Simulation summary

At the r2SCAN level, CaPtGe (space group Pnma) (face: (1 0 1)) shows a {101} Wulff area fraction of 45 %.